Calculated properties

formula, space group, case, functional, calculated minimum vertical band gap [eV], observed
TiLa2PbO6, "R-3, No. 148", -, r2SCAN0, 4.293, -
SnGaAlCd3O8, "Cm, No. 8", (010) plane strained biaxially by +1%, GGA-PBE, 0.610, -
cubic HfO2, "Fm-3m, No. 225", -, PBEsol0, 5.976, HfO2 (phase not stated): smallest direct gap 5.9 eV
Ge3Hf3N8, "P-6, No. 174", -3% biaxial (0001) strain at constant perpendicular cell length, r²SCAN, 1.911, -